Within r2SCAN+U, Mn₂CuLiO₆ (Cm) is found to have an energy above hull (E_hull) of 82 meV/atom and a crystal density of 3.79 g cm⁻³.

Within DFT (r2SCAN), V₅GeB₂ (I4/mcm) is found to have a spectral reflectance R(λ) at 450 nm of 49 %, a spectral reflectance R(λ) at 550 nm of 49 %, a spectral reflectance R(λ) at 633 nm of 54 % and a spectral reflectance R(λ) at 650 nm of 56 %.

Within DFT (r2SCAN), AuPtBa₄ (P4/mmm) is found to have a Fermi-level DOS projected onto Ba 5d orbitals (per eV per Ba atom) of 0.66, a Fermi-level DOS projected onto Pt 5d orbitals (per eV per Pt atom) of 0.049 and a Fermi-level DOS projected onto Au 5d orbitals (per eV per Au atom) of 0.017.

Co₂YSiB (I4mm) was studied in DFT (r2SCAN), where its unscreened intraband plasma energy equals 4.70 eV, its minimum principal-axis bare plasma energy ħω_p,min equals 3.83 eV, its lowest plasmon energy ħω_pl equals 17.41 eV, its localized surface plasmon resonance quality factor −ε_1/ε_2 at 633 nm equals 0.00, its opaque-surface solar absorptance α_sol equals 45 % and its visible light transmittance of a 10 nm film equals 32 %.